Calculated properties

Compound & Symmetry & Case & Functional & Remark & Result \\
\hline
OH-terminated amorphous SiO$_2$ (4.1 OH nm⁻²) & - & reaction HexSH → C6H13S* + H* (by S-H scission, opening one of the surface's Si-O bonds; HexSH = hexanethiol), surface cell area 1.45 nm² & optB88-vdW//r2SCAN+rVV10 & not checked against measurements; one patch of a glass that a learned potential made; the slab has a lower form & reaction energy from the separated reactants to the adsorbed products -0.42 eV \\
BaPdSi & #198 & r²SCAN geometry & LAK + Boltzmann transport with a constant mean free path & the same calculation in r2SCAN missed its lab check & initial slope dρ_H/dB of the ordinary Hall resistivity at 295 K (negative if electron-like) 15.1 ×10⁻¹⁰ m³/C \\
adsorbed layer of CH on Si-terminated C54-TiSi$_2$(111) & - & supercell area of 1.36 nm² & rev-vdW-DF2 & not checked against measurements & average formation energy per adsorbate at a coverage of 0.7 nm⁻², relative to gas-phase CH$_4$ and H$_2$ 1.10 eV; average formation energy per adsorbate at a coverage of 2.2 nm⁻², relative to gas-phase CH$_4$ and H$_2$ 1.03 eV; average formation energy per adsorbate at a coverage of 4.4 nm⁻², relative to gas-phase CH$_4$ and H$_2$ 1.00 eV \\
gaseous InC12H27O3 in the saturated vapor over solid In2(OtBu)6 & - & molecular crystal, space group P-1, 1 formula unit per primitive cell, an ordered model of a disordered crystal & r2SCAN-D4//rev-vdW-DF2 & the same calculation in rev-vdW-DF2 missed its lab check on differences between like compounds; melting and decomposition are ignored; this method overstates metal-organics' vapor pressures, on average over tenfold; a very soft mode may overstate the entropy and pressure & mole fraction x at the 1 Torr vapor-pressure temperature 2.7e-09 \\
a-InGaZnO$_4$ (cooling rate 270 K/ps) & - & O atom (bonded to 1 In and 2 Ga; 3.11 Å from the defect) at an O vacancy (charge 0; the missing O was bonded to 2 In, 1 Ga and 1 Zn; nearest metals Ga at 1.5 Å, Zn at 2.2 Å, In at 2.3 Å, In at 2.8 Å and Ga at 3.3 Å) & HSE06 on r2SCAN geometries & such values missed their lab check; a learned potential made the glass & oxygen-17 quadrupolar coupling C_Q 4.90 MHz \\
an SnS-type monolayer of GeS & - & at +4% biaxial strain, in a form with the polar displacement turned along the zigzag axis, on the polar form's lattice & r2SCAN meta-GGA & not checked against measurements & total energy with respect to the polar structure 1055.83 meV per 4-atom cell \\
gas-phase electron-impact dissociative ionization W(NH$_2$) + e⁻ → NH$_2$⁺ + W + 2e⁻ & - & - & CCSD(T)//ωB97X-D3(BJ) & not checked against measurements; includes a large, rough spin-orbit shift; a ground state's spin is unsure & thermodynamic threshold energy at 0 K 14.93 eV \\
Al-rich antiphase domain boundary on (1 1 1), displacement 1/2[1 $\bar{1}$ 1], in CsCl-type OsAl & - & - & PBEsol + Landauer transport & the same calculation in r2SCAN missed its lab check on pure metals' clean boundaries & Sharvin-corrected specific resistance 1.25 fΩ m²; mean electron reflectance 63.5 %; specific Landauer conductance (per unit area) 0.5097 ×10¹⁵ S/m² \\
gas-phase reaction [ZnCl(OEt)]2 → 2 ZnCl(OEt) & - & - & ωB97M(2)//PBE0-D3(BJ) & not checked against measurements & Δ$_{diss}$H(298 K) 191.7 kJ mol⁻¹ \\
m-HfO$_2$ & - & H$_{i}$–Va$_{O}$, charge -2, spin 1/2, on the O site with 4 Hf at a mean 2.20 Å, about C1 symmetry, nucleus: H with 3 Hf at 1.96 to 2.49 Å and 1 O at 2.21 Å, part of the defect, 3.56 Å from the atom with the most spin & HSE06 hybrid DFT & - & weakest principal component of the ¹H hyperfine interaction 1.00 MHz; ¹H principal hyperfine coupling constant (intermediate in magnitude) 1.48 MHz; ¹H HFC A$_{zz}$ (principal value of largest magnitude) 7.64 MHz \\
Pd$_2$Si & #189 & neutral Va$_{Pd}$, most stable Pd vacancy, Pd chemical potential set to that of the pure element & r2SCAN meta-GGA & not checked against measurements & formation enthalpy 1.56 eV \\
gaseous RuF3(OH) & - & name: trifluoro(hydroxo)ruthenium & ωB97M-V//ωB97X-D3(BJ) & not checked against measurements & VDE of the anion 4.29 eV \\